First-principles data

According to HISS, a nanosheet of VSe2H has an IP of 6.45 eV.